First-principles data

PBEsol run on PdSeI2 (P-1, No. 2), (010) facet, 12.7 Å thin film finished: surface energy γ = 0.42 J/m^2
r2SCAN+rVV10 run on Co6Pd (I4/mmm, No. 139), (100) facet, 5.1 Å thin film (remark: doubtful: it includes the strain energy of another functional's geometry) finished: surface energy γ = 2.68 J/m^2
optPBE-vdW run on Sc4RhInGa2 (R-3m, No. 166), (11-20) facet, 9.5 Å thin film (remark: doubtful: it includes the strain energy of another functional's geometry) finished: surface energy γ = 1.12 J/m^2
rev-vdW-DF2 run on Sr2OPo (P4/nmm, No. 129), (100) facet, 9.6 Å thin film (remark: doubtful: it includes the strain energy of another functional's geometry) finished: surface energy γ = 0.70 J/m^2
PET-OMAD-S (machine-learned potential) run on RbKCaH4 (I4mm, No. 107), (100) facet, 6.6 Å thin film finished: surface energy γ = 0.28 J/m^2
r2SCAN run on YAu4 (C2/m, No. 12), (100) facet, 10.0 Å thin film finished: surface energy γ = 1.28 J/m^2
MACE-MPA-0 (machine-learned potential) run on HfOsAs (P-62m), (10-10) surface, 11.3 Å film finished: surface energy γ = 1.87 J/m^2
HSE06 run on ordered AlP0.5Sb0.5 (R3m, No. 160), (11-20) facet, 4.1 Å thin film finished: surface energy γ = 0.52 J/m^2
SG4 run on CaMg2Y3 (P4/mmm), (110) surface, 10.6 Å film (remark: doubtful: it includes the strain energy of another functional's geometry) finished: surface energy γ = 0.93 J/m^2
PBEsol run on Ta3NbV (C2/m), (010) surface, 4.5 Å film finished: surface energy γ = 2.53 J/m^2
HSE06 run on Ba3NF3 (P21/m, No. 11), (010) facet, 4.0 Å thin film finished: surface energy γ = 0.38 J/m^2
r2SCAN run on Nb3WMo2 (Imma, No. 74), (001) facet, 6.8 Å thin film finished: surface energy γ = 2.94 J/m^2
r2SCAN+rVV10 run on K2PtSb2 (Cmcm, No. 63), (100) facet, 6.9 Å thin film finished: surface energy γ = 0.24 J/m^2
HSE03 run on AgInBi (F-43m, No. 216), (110) facet, 7.2 Å thin film (remark: doubtful: it includes the strain energy of another functional's geometry) finished: surface energy γ = 0.39 J/m^2
r2SCAN+SOC run on KAuCl2 (C2/m, No. 12), (010) facet, 14.8 Å thin film (remark: doubtful: it includes the strain energy of another functional's geometry) finished: surface energy γ = 0.12 J/m^2
PET-OMat-S (machine-learned potential) run on Mg3RhPt2In3 (P-62m, No. 189), (10-10) facet, 6.7 Å thin film finished: surface energy γ = 1.00 J/m^2
r2SCAN run on TiRuO3 (P21/m, No. 11), (001) facet, 13.4 Å thin film finished: surface energy γ = 0.83 J/m^2
HSE06 run on MgNi2Al (P4/mmm), (110) surface, 8.1 Å film (remark: doubtful: it includes the strain energy of another functional's geometry) finished: surface energy γ = 1.49 J/m^2
HSE06 run on Sc3Ni2Ga (P4/mmm, No. 123), (110) facet, 9.0 Å thin film (remark: doubtful: it includes the strain energy of another functional's geometry) finished: surface energy γ = 1.32 J/m^2
PBEsol run on K3BP2 (C2/c, No. 15), (110) facet, 12.3 Å thin film finished: surface energy γ = 0.25 J/m^2
LDA run on CaRuRhC2 (I-4m2, No. 119), (100) facet, 14.8 Å thin film (remark: doubtful: it includes the strain energy of another functional's geometry) finished: surface energy γ = 1.76 J/m^2
HSE06 run on LaRhAgGa2 (P4/nmm, No. 129), (100) facet, 4.3 Å thin film (remark: doubtful: it includes the strain energy of another functional's geometry) finished: surface energy γ = 1.07 J/m^2
SevenNet-0 (machine-learned potential) run on YMnNiGe2 (I-4m2, No. 119), (100) facet, 8.0 Å thin film finished: surface energy γ = 1.17 J/m^2
PBEsol run on Ti3Ir2Pd (P4/mmm), (110) surface, 8.1 Å film finished: surface energy γ = 2.23 J/m^2